| Formula | Space group | Method | Result |
|---|---|---|---|
| VRu2Zn | P4/mmm | r²SCAN | NN V–Ru separation 2.56 Å; NN Ru–Zn separation 2.61 Å |
| ordered Sn0.75Ge0.25Te | R3m | r2SCAN+rVV10 | conduction-band effective mass 0.38 m₀ |
| Ac2GeI2 | P-3m1 | r2SCAN+rVV10 | n(Ac 6d) per atom summed over filled states 1.9; n(Ac 5f) per atom summed over filled states 0.3; Ac 5f-band center vs. VBM (occupied states) -1.92 eV; n(Ge 4s) per atom summed over filled states 1.3; Ge 4s-band center vs. VBM (occupied states) -6.80 eV; n(Ge 4p) per atom summed over filled states 3.2 |
| C14H14N4O6 | P-1 | HSE | calculated band gap 3.4 eV |
| Y2MgSn2 | Immm | r²SCAN | ωp 3.71 eV; Fermi velocity vF (rms) 5.22 ×10⁵ m/s; ρλ 21.2 ×10⁻¹⁶ Ω m²; lowest free-carrier plasma energy 2.38 eV; ωp,max 5.26 eV; product of resistivity and electron mean free path along the most favourable axis 12.7 ×10⁻¹⁶ Ω m² |
| AlRhSe3 | Pnma | r2SCAN shifted to the HSE06 gap | n∞ 2.88; optical permittivity ε_opt 8.28; real part of the complex refractive index at 589 nm 3.38; long-wavelength Δn 0.212; 589 nm birefringence 0.263; direct absorption edge (α = 1 μm⁻¹) 2.35 eV |
| C6H7NO3S | Pca21 | r2SCAN+rVV10 | main component Vzz of the EFG tensor at N 3.09 ×10²¹ V/m²; asymmetry parameter of the electric field gradient at N 0.03; magnitude of the N quadrupole coupling constant 1.53 MHz; frequency of the uppermost N NQR line 1.16 MHz; main component Vzz of the EFG tensor at S 1.68 ×10²¹ V/m²; asymmetry parameter of the electric field gradient at S 0.60 |
| Ti2MnNi2Al5 | P4/mbm | r²SCAN | n(Al 3p) per atom summed over filled states 2.5; DOS-weighted average of E − EF over occupied Al 3p states -3.83 eV |